Computed values

- La2Ir4ZnSn3 [No. 115]: r2SCAN meta-GGA n(La 5d) per atom summed over filled states 2.1, occupied La 5d band center relative to the Fermi level -2.69 eV, n(La 4f) per atom summed over filled states 0.2, occupied La 4f band center relative to the Fermi level -1.80 eV, n(Ir 5d) per atom summed over filled states 8.2, occupied Ir 5d band center relative to the Fermi level -2.54 eV
- RuSbAs [P2/m]: r2SCAN meta-GGA closest Ru–As contact distance 2.54 angstrom, closest Ru–Sb contact distance 2.58 angstrom
- AgPuCl6 [No. 148]: r²SCAN+U VBM-referenced center of mass of the occupied Cl 3p partial DOS -2.04 eV
- Li3Tb2ErSe6 [No. 12]: HSE06 hybrid DFT (remark: 4f levels left out) calculated minimum direct band gap 2.94 eV
- LaPd4Al [No. 65]: r2SCAN meta-GGA elastic constant C11 185 GPa, elastic constant C12 96.1 GPa, elastic constant C13 95.6 GPa, elastic constant C22 202 GPa, elastic constant C23 95.3 GPa, elastic constant C33 228 GPa
- Sr7Ag2Al6F34 [No. 12]: r2SCAN meta-GGA electron band mass 1.10 mₑ
- Ba8MgIn2 [No. 12]: r2SCAN meta-GGA unscreened plasma frequency 1.43 eV, square root of the mean-square Fermi velocity 2.34 ×10⁵ m/s, product of electrical resistivity ρ and carrier mean free path λ 60.1 ×10⁻¹⁶ Ω m², ħω_p,min 1.10 eV, highest plasma frequency ωp in any direction 1.87 eV, electrical resistivity times electron mean free path (ρ·λ) for transport along the best axis 37.5 ×10⁻¹⁶ Ω m²
- PbPdIO6 [No. 5]: r2SCAN meta-GGA n(I 5p) per atom summed over filled states 1.5, VBM-referenced center of mass of the occupied I 5p partial DOS -7.49 eV, n(O 2p) per atom summed over filled states 4.8, VBM-referenced center of mass of the occupied O 2p partial DOS -3.92 eV
- MnInCl3 [No. 12]: r²SCAN+U+rVV10 closest Mn–Cl contact distance 2.46 angstrom, closest In–Cl contact distance 2.99 angstrom
- silicon nitride imide [No. 36]: HSE06 hybrid DFT calculated minimum direct band gap 6.77 eV, calculated band gap including spin-orbit coupling 6.58 eV
- YScRu4 [F-43m]: r2SCAN meta-GGA (remark: metallic, and in good metals electrons carry most of the heat) K/G 5.79, longitudinal sound velocity vL 5.03 km s⁻¹, transverse speed of sound 1.88 km s⁻¹, average sound velocity 2.14 km s⁻¹, θ_Debye 248 K, minimum lattice thermal conductivity 0.74 W m⁻¹ K⁻¹
- La2NiCu [P21/m]: r2SCAN meta-GGA elastic constant C11 51.8 GPa, elastic constant C12 43.5 GPa, elastic constant C13 36.8 GPa, elastic constant C22 70.9 GPa, elastic constant C23 34.4 GPa, elastic constant C33 64.7 GPa
- Ta2Nb5Mo4 [No. 12]: r2SCAN meta-GGA calculated bandgap energy 0.00 eV
- Mg2InWO6 [No. 1]: r²SCAN+U bulk modulus B 168 GPa
- Cs3CaSn2F9 [No. 164]: HSE06 hybrid DFT calculated bandgap energy 4.11 eV
- SrUP2S8 [No. 135]: r²SCAN+rVV10 effective density of states for holes at T = 300 K 4.8e+20 cm^-3, E(VB) − E(VB−1) in the spin channel of the valence-band maximum 0.00 eV, separation of the valence-band edges of the two spin channels 0.62 eV
- Sc6Pd5Ge [No. 10]: r2SCAN meta-GGA DOS at EF 0.56 per eV per atom
- CaAgAu2Al2 [No. 164]: r2SCAN meta-GGA Ca 3d PDOS at EF (states/eV/Ca atom) 0.37, Ag 4d PDOS at EF (states/eV/Ag atom) 0.059, Au 5d PDOS at EF (states/eV/Au atom) 0.080, Al 3p PDOS at EF (states/eV/Al atom) 0.49
- MgIrBr6 [No. 12], 193Ir Mössbauer parameters: r²SCAN+rVV10 δ(Ir) relative to metallic Ir -1.23 mm/s
- olivine-type LiNiAsO4: r²SCAN+U elastic constant C11 172 GPa, elastic constant C12 65.8 GPa, elastic constant C13 60.5 GPa, elastic constant C22 176 GPa, elastic constant C23 45.6 GPa, elastic constant C33 221 GPa
- Pd7SnSi2 [No. 139]: r2SCAN meta-GGA average Pd Bader charge -0.38 e, average Sn Bader charge 0.79 e, average Si Bader charge 0.95 e
- NbFeNi2 [No. 123]: r2SCAN meta-GGA net spin moment 0.23 Bohr magnetons per atom
- Ta3GaSi [No. 65]: r2SCAN meta-GGA average volume per atom 16.0 Å^3/atom
- Ga2Sn [No. 227]: r2SCAN meta-GGA formation energy per atom 0.22 eV atom⁻¹